hexagonal ThPbBr6 (P-6)
functional: r2SCAN+rVV10
density: 6.21 g/cm³
energy above competing phases: 10 meV/atom
cohesive energy: 3.91 eV/atom